DFT results

optB86b-vdW run on TlBiOF2 (P4/nmm) finished: magnetic moment = 0.00 μB per atom
r²SCAN run on KLaAl4Si4 (P-3m1), NM calculation finished: volume = 23.1 Å³ per atom